Calculated properties

| Crystal | Space group | Method | Bulk elastic modulus [GPa] |
|---|---|---|---|
| Sn4SSe2Te | Cmmm | DFT (LDA) | 57 |